| formula | space group | system | functional | volume [Å³/atom] |
|---|---|---|---|---|
| InAl2GaO6 | R3 | - | MACE-MPA-0 (machine-learned potential) | 10.0 |
| Al5BN3P3 | Cm | at 3 GPa | LAK | 13.8 |